Computed values

At the DFT (PBE) level, NiPtSi [F-43m] shows a lattice constant a of 5.552 Å, a density of 10.94 g/cm³ and a mean distance to the nearest neighbour of 2.404 Å.
According to DFT (PBEsol), NbMnO2S2 [Pm] (under an applied pressure of 8 GPa) has a density of states within about 0.2 eV of the Fermi level of 0.539 states/eV per atom, a spin polarisation near the Fermi level of -15.82 % and a largest spin moment on one atom of 2.568 μB.